Calculated properties

| Crystal | Symmetry | Functional | Remark | Formation enthalpy [eV atom⁻¹] |
|---|---|---|---|---|
| K2CdSi | Cmcm | GGA-PBEsol | - | 0.0 |
| rhombohedral SbGa4PAs4 | R3m | GGA-PBEsol | - | -0.1 |
| trigonal GeSi10C5 | P3m1 | rev-vdW-DF2 | doubtful: it includes the strain energy of another functional's geometry | 0.6 |
| FePd2Al3 | P4/mmm | r²SCAN | - | -0.7 |
| TiIrO3 | R3c | GGA-PBEsol | - | -1.7 |
| triclinic ordered Zr5Mo0.5W0.5 | P-1 | optB88-vdW | doubtful: it includes the strain energy of another functional's geometry | 0.0 |
| trigonal PdCo6Au2In3 | P3m1 | MACE-MPA-0 (machine-learned potential) | doubtful: it relaxed to a cell whose proportions differ from the given one's by over 8% | 0.2 |
| tetragonal Sr2TaPt4Si3 | P-4m2 | HSE | - | -0.9 |
| rhombohedral SrSnTi2O6 | R3 | r²SCAN | - | -2.9 |
| cubic Co7Au | Fm-3m | revTPSS | doubtful: it includes the strain energy of another functional's geometry | 0.1 |
| trigonal ZrSnSe2Te2 | P-3m1 | PET-OMAD-S (machine-learned potential) | doubtful: it includes the strain energy of another functional's geometry | -0.6 |
| tetragonal VPt7Ge2 | I4/mmm | MACE-MPA-0 (machine-learned potential) | - | -0.4 |